First-principles data

crystal	symmetry	system	method	remark	result
monoclinic HfO2	P21/c	La_Hf–Li_i pair, charge +2, spin 1, about C1 symmetry, nucleus: O with 2 Hf at 2.05 to 2.10 Å, 1 O at 2.10 Å and 1 La at 2.35 Å, 3.31 Å from the atom with the most spin	DD-PBE0 on HSE06 geometries	-	¹⁷O A_iso -26.9 MHz; axial component of the ¹⁷O hyperfine tensor, (A∥ − A_iso)/2 -39.4 MHz; ¹⁷O quadrupolar coupling constant CQ -7.83 MHz; Voronoi spin population of the atom 0.471 electrons
pre-reaction complex of the gas-phase silylation CuI + SiHCl3 → Cu(SiCl3) + HI	-	singlet state	PW6B95-D3(BJ)//ωB97X-D3(BJ)	not checked against measurements	H(298 K) − ΣH(free reactants, 298 K) -67.4 kJ mol⁻¹
2-atom rhenium cluster supported on hydroxylated α-Al2O3(0001) bearing 15.3 bridging OH per square nanometre	-	minimum-energy piled-up or vertical arrangement	r2SCAN+rVV10	-	min. d(Re–Re), intracluster 2.11 angstrom; shortest bond length to surface O 2.11 angstrom; net atomic charge summed over the cluster, Bader method 0.01 e; cluster-projected net spin moment, Hirshfeld scheme 0.1 μ_B; cluster/support interaction energy with the isolated cluster kept at its adsorbed geometry (positive for attraction) 1.75 eV
perovskite-type KTaO3	-	(111)-oriented film under -2% biaxial strain, space group R-3m, pseudocubic axes with a ≤ b ≤ c, single domain, 0 K, constant strain	GGA-PBEsol	the same calculation in r2SCAN+rVV10 missed its lab check; the soft mode is very sensitive to the pseudopotentials	smallest eigenvalue of the static dielectric tensor 118; intermediate principal static dielectric constant 118; maximum static dielectric eigenvalue ε_max 176
gas-phase abstraction Cu(P(CH3)3)(acac) + CH3 → Cu(P(CH2)(CH3)2)(acac) + CH4	-	acac: acetylacetonate	ωB97X-D3(BJ)	-	ΔrS(298 K, 1 bar) -12.3 J/(mol K); ZPE contribution to the enthalpy of reaction 6.2 kJ mol⁻¹
H substituting for O in a stack of amorphous ZrO2 sandwiched between TiN(001) electrodes, with 5.2 nm⁻² of excess O	-	1.9 Å from the outermost electrode layer at interface 1, site with 1 Ti + 2 Zr nearest neighbours, areal density 8.6×10¹³ cm⁻²	GGA-PBEsol	one site in one model; includes a wider rearrangement of the stack; not checked against measurements	E^f at EF of the metal electrode, vs. H2 and O2 molecules 4.14 eV
MoN	Pnma	dissolved In, rich limits set by the pure elements or spontaneous vacancies, ignoring other compounds	r²SCAN	this method missed its lab check; the perfect host can distort, which makes this less sure; this route is in doubt	equilibrium activation energy for diffusion by the Mo vacancy mechanism, relative to its most stable site (Mo-rich limit) 3.29 eV; equilibrium activation energy Q for diffusion via Mo vacancies in the N-rich limit, measured from its lowest-energy site 2.27 eV
gaseous Hf(SiH3)(NMe2)3	-	name: tris(dimethylamido)(silyl)hafnium	ωB97M-V//ωB97X-D3(BJ)	not checked against measurements; the ion is at best metastable; a dipole-bound anion wouldn't show in this basis	AEA -0.22 eV
a-InGaZnO (In:Ga:Zn = 1:4:1)	-	O atom (bonded to 3 Ga; 3.32 Å from the defect) at an O vacancy holding two H (charge +2; as one H on metal and a hydroxyl; the missing O was bonded to 3 Ga and 1 Zn; nearest metals Ga at 1.8 Å, Ga at 2.0 Å, Ga at 2.4 Å, Zn at 2.7 Å and Ga at 3.5 Å)	HSE06 on r2SCAN geometries	such values missed their lab check; a learned potential made the glass	¹⁷O quadrupolar coupling constant C_Q 6.13 MHz
Si–C bond cleavage by aqueous F⁻ in the low-k organosilicate cluster model SiF3-CH3	-	6 additional explicit water molecules, 1 M etchant, associative mechanism	r2SCAN-D4/SMD//B3LYP-D4	this method missed its lab check; in ωB97M-V/SMD it lies below a neighboring minimum, so is no barrier from that side; the vibrations don't confirm a saddle	Gibbs energy of the Si–O bond-forming transition state (TS2) at 25 °C measured from the reactants at infinite separation 10.5 kJ mol⁻¹
a-In-Zn-O (cation ratio In:Zn = 1:2)	-	O atom (bonded to 2 In and 2 Zn; 3.16 Å from the defect) at interstitial H (charge +1; as a hydroxyl; nearest metals Zn at 2.4 Å, Zn at 2.5 Å, Zn at 2.6 Å, Zn at 2.7 Å and In at 2.7 Å)	LAK on r2SCAN geometries	such values missed their lab check; a learned potential made the glass	¹⁷O quadrupolar coupling constant C_Q 1.51 MHz
gaseous GeMe3(CF3)	-	name: trimethyl(trifluoromethyl)germane	binary-encounter-Bethe (BEB) theory on G0W0 levels//ωB97X-D3(BJ)	not checked against measurements	electron collisional ionisation rate coefficient in a Maxwellian plasma with kT_e = 2 eV 2e-16 m³/s; electron collisional ionisation rate coefficient in a Maxwellian plasma with kT_e = 3 eV 2e-15 m³/s; electron collisional ionisation rate coefficient in a Maxwellian plasma with kT_e = 5 eV 1.6e-14 m³/s; electron collisional ionisation rate coefficient in a Maxwellian plasma with kT_e = 10 eV 1e-13 m³/s
Al(CH3CH(CH2)CH3)3 adsorbed on Al-terminated RuAl(100) precovered with 3.7 Cl per nm²	-	surface cell area 1.61 nm²	rev-vdW-DF2	-	shortest Al(adsorbate)–Al(surface) bond length 2.60 angstrom; shortest Al–Ru bond length between adsorbate and surface 2.77 angstrom; shortest C–Al bond length between adsorbate and surface 2.18 angstrom; shortest H–Al bond length between adsorbate and surface 1.97 angstrom; d_max(Al-C) within the adsorbate 2.21 angstrom; r_max(C–C), adsorbate-internal bonds 1.56 angstrom
S/Au(100) with 3.0 S atoms nm⁻² adsorbed on the originally clean surface	-	reaction S(g) → S(surface), 1.34 nm² surface cell	RPBE//r2SCAN+rVV10	r2SCAN+rVV10 missed its lab check	mean energy change of the reaction on going from zero to this coverage -3.19 eV
Pr-doped polar orthorhombic HfO2 (Pca2₁) with Pr on 6.25% of cation sites and charge-compensating vacancies on 1.56% of O sites	-	zero stress, one Hf30Pr2O63 SQS supercell, coherent switching, oxygen moving across the cation planes, Pbcm pathway	GGA-PBEsol	the same calculation in r2SCAN+rVV10 missed its lab check; real films switch at far lower fields	homogeneous-switching coercive field from the path's steepest slope, forward 18.1 MV/cm; intrinsic coercive field from the maximum slope of the switching path, backward 18.0 MV/cm
trigonal Ta2N	P-31m	migration of the Pt interstitial	RPBE on r2SCAN geometries	not checked against measurements	activation energy for migration within the (001) plane 1.78 eV; upper-bound activation energy for migration in three dimensions 3.10 eV; highest saddle-point energy along the Pt diffusion path relative to bulk Pt 7.20 eV
a single Mo adatom on Al(111) with Ta in a quarter of its top layer	-	-	r2SCAN+rVV10	this method missed its lab check on metal adatoms; the added element's arrangement is assumed	ΔE_ads from the free atom (negative = exothermic) -2.728 eV
orthorhombic ordered Mg0.5Zn0.5O	Pmc21	Sb_Mg, ordered phase of the alloy	HSE	the host's gap may be too narrow	(3+/+) charge transition level above the VBM 1.85 eV; (3+/+) charge transition level below the CBM 2.01 eV
a-Ga-Zn-O (cation ratio Ga:Zn = 2:1)	-	O atom (bonded to 3 Ga; 3.73 Å from the defect) at interstitial H (charge -1; as a hydroxyl; nearest metals Ga at 2.5 Å, Ga at 2.5 Å, Ga at 2.6 Å, Ga at 3.0 Å and Ga at 3.1 Å)	r²SCAN	such values missed their lab check; a learned potential made the glass; metals trap two of the electrons; includes a lasting rearrangement of the glass	¹⁷O quadrupolar coupling constant C_Q 5.35 MHz; electric field gradient asymmetry parameter 0.24
regular Ge-O bond near the interface of Al2O3 on Ge(001)	-	0.1 Å into the amorphous Al2O3 from interface 1, the upper (001) face of Ge against Al2O3, total charge 0, reaction: Ge-O + H2 → Ge-H + H-O	r2SCAN+rVV10 + transition-state theory with a kT/h prefactor	one path at one site in one model; not checked against measurements	log10 of the ZPE-corrected forward rate constant in s⁻¹ at 125 °C 3.0; log10 of the ZPE-corrected forward rate constant in s⁻¹ at 400 °C 7.3; log10 of the ZPE-corrected reverse rate constant in s⁻¹ at 125 °C 7.0; log10 of the ZPE-corrected reverse rate constant in s⁻¹ at 400 °C 9.7
O vacancy near the interface of SiO2 on strain-relaxed Si0.25Ge0.75(001)	-	0.1 Å into the Si0.25Ge0.75 from interface 1, total charge +1, reaction: Si-H-Si → Si-Si + H on a nearby anion	r²SCAN	one path at one site in one model; the products have a lower arrangement; not checked against measurements	reverse barrier 1.08 eV; EFS − EIS 0.83 eV
C on Si's site near the interface of SiO2 on 4H-SiC(11-20)	-	2.0 Å into the amorphous SiO2 from interface 2, at a site bonded to 1 C + 3 O	HISS	one site in one model; the same calculation in HSE06 missed its lab check	(+1/0) charge transition level above the VBM of 4H-SiC 1.54 eV
GaN(10-10), with one OH on each top Ga and one H on each top N, after replacing 4.1 OH per nm² by Br	-	0.99 nm² cell	r2SCAN+rVV10	from a provisional projection	mean ICOHP for Br-Ga pairs where the added Br binds to 1 Ga -6.40 eV; ICOBI-derived mean bond order of Br–Ga bonds formed by added Br having 1 Ga in the first coordination shell 0.89
a-InGaZnO (In:Ga:Zn = 2:1:3)	-	Zn atom (bonded to 4 O; 3.56 Å from the defect) at an O vacancy holding one H (charge -1; as H on metal; the missing O was bonded to 2 In and 1 Ga; nearest metals In at 1.9 Å, Ga at 1.9 Å, In at 2.4 Å, Zn at 2.6 Å and Zn at 3.3 Å)	r²SCAN	not checked against measurements; a learned potential made the glass; it may ionize in a larger cell; metals trap two of the electrons, and in HSE06 such forms are almost never as stable as charge +1; without the cell's charged background, about 0.2 eV higher per unit of positive charge; with the core hole its sign may differ	Zn 1s binding energy shift in the initial-state approximation, relative to the Zn mean in the pristine film 0.10 eV; ΔEB(Zn 1s, initial state) with respect to the same site in the defect-free cell -0.03 eV
cubic ordered Mg0.75Cd0.25Te	P-43m	Ge_Mg, ordered phase of the alloy	DD-RSH-CAM	spin-orbit coupling matters here, and is left out	(2+/+) charge transition level above the VBM 1.12 eV; (2+/+) charge transition level below the CBM 2.24 eV; (+/0) charge transition level above the VBM 1.44 eV; (+/0) charge transition level below the CBM 1.91 eV; (0/-) charge transition level above the VBM 3.24 eV; (0/-) charge transition level below the CBM 0.12 eV
pristine TiN(100)	-	surface Ti atom (bonded to 5 N, and to N of the adsorbate; level with the adsorbate-free surface's top heavy atom; one of 3 alike) beside intact adsorbed Hf(NEtMe)4, coverage = 0.56/nm2	r2SCAN ΔSCF on r2SCAN+rVV10 geometries	its lab check passed, but had no case like this	XPS chemical shift of Ti 2p3/2 from the substrate component 0.17 eV; Ti 2p3/2 BE shift from the substrate line (initial-state part only) 0.25 eV; final-state contribution to the Ti 2p3/2 core-level shift relative to the substrate peak -0.08 eV
gaseous BMe3(SMe2)	-	name: (dimethyl sulfide)trimethylboron	G0W0@ωB97X-D3(BJ)//ωB97X-D3(BJ)	-	IE of occupied level 1, numbered from the top with degenerate levels merged 9.7 eV; IE of occupied level 2, numbered from the top with degenerate levels merged 10.0 eV; IE of occupied level 3, numbered from the top with degenerate levels merged 11.8 eV; IE of occupied level 4, numbered from the top with degenerate levels merged 12.6 eV; IE of occupied level 5, numbered from the top with degenerate levels merged 12.7 eV; IE of occupied level 6, numbered from the top with degenerate levels merged 13.6 eV
AlN	-	Zn_Al–Va_Al pair, charge -1, spin 3/2, about Cs symmetry, nucleus: Zn with 4 N at 1.97 to 2.03 Å, part of the defect, 1.97 Å from the atom with the most spin	HSE	-	⁶⁷Zn quadrupolar coupling constant CQ -5.24 MHz; asymmetry parameter η 0.04; Voronoi spin population of the atom 0.012 electrons; s contribution to the site's PAW-sphere spin magnetisation -0.004 electrons; p-projected spin magnetization within the atom's PAW sphere -0.004 electrons; atomic d spin population ρd (PAW sphere) 0.022 electrons
amorphous In-Ga-Zn oxide (In:Ga:Zn = 1:1:4)	-	O vacancy holding one H (charge 0; as H on metal; the missing O was bonded to 1 In and 2 Zn; nearest metals Zn at 1.8 Å, Zn at 1.9 Å, In at 2.5 Å, Zn at 2.8 Å and In at 3.0 Å)	HSE06 on r2SCAN geometries	not checked against measurements; a learned potential made the glass; this form is never the stable one in HSE06	standard deviation σ of the entire In, Ga and H hyperfine pattern in ESR 645.7 mT; rms width of the whole ESR spectrum from In, Ga and H hyperfine coupling with the dominant nucleus omitted 2.5 mT; normalized participation ratio of the spin density (~160-atom cell) 0.025
α-quartz SiO2(0001) with 9.7 geminal silanols per nm², Cl-substituted at 6.3 OH sites per nm²	-	one impact of a neutral 25 eV Ar atom, incident along the normal, aimed at a point 0.1 Å from the highest Si atom, on a line that passes 1.97 Å from Cl 2.7 Å above the top and 1.32 Å from H 1.7 Å above the top, slab at 0 K, at the moment of the greatest force on the projectile	RPBE on r2SCAN geometries	not checked against measurements; one trajectory, not a mean	relative potential energy (reference: substrate at rest, projectile far from the surface) 11.93 eV
gaseous MoCl(NCMe)	-	name: (acetonitrile)chloromolybdenum	PBE0-D3(BJ)//ωB97X-D3(BJ)	not checked against measurements	vertical electron detachment energy of the rearranged anion 1.95 eV
ruthenium at the Σ5 (310)[001] symmetric tilt grain boundary in bcc tungsten	-	energetically preferred site, 0.79 nm² of boundary area per solute atom	r²SCAN	-	d_min(Ru-W) at the Ru solute 2.52 angstrom; Bader charge on the Ru solute atom -0.75 e; Ru solute Voronoi volume 16.5 Å^3